{"formula": "Sc₅Sb₄Se", "sg": "Immm", "xc": "Eliashberg theory (on r²SCAN's linear response, with PBEsol's spin-orbit correction)", "electronic heat capacity coefficient calculated with r2SCAN, after any correction for spin-orbit interaction [mJ/(mol K²)]": 7.78, "anisotropic Migdal–Eliashberg critical temperature Tc (r²SCAN, SOC-corrected where applicable) [K]": 0.0, "EPC constant λ": 0.19, "superconducting critical temperature Tc from the isotropic Eliashberg equations [K]": 0.0, "λ⟨ω²⟩ (r2SCAN, with any SOC correction) [meV²]": 83, "α²F-weighted log-average phonon energy from r2SCAN, including any correction for SOC [meV]": 18.2}
{"formula": "Sc3As2S", "sg": "Immm", "xc": "r²SCAN with the coupling to phonons", "electronic heat capacity coefficient calculated with r2SCAN, after any correction for spin-orbit interaction [mJ/(mol K²)]": 4.87}